Computed values

formula & symmetry & functional & calculated widest gap near the Fermi level [eV] & calculated gap between filled and empty levels [eV] \\
\hline
ZnSiO$_3$ & R32 & AM05 & 2.947 & 2.947 \\